DFT results

## trigonal MgLuAu₂Zn₂ (P3̄m1, #164), lattice fixed to that of MgLaAu₂Zn₂
r²SCAN results
mean nearest-neighbour distance: 2.760 Å
mean bond length between the Lu site and its 14 nearest neighbours: 3.239 Å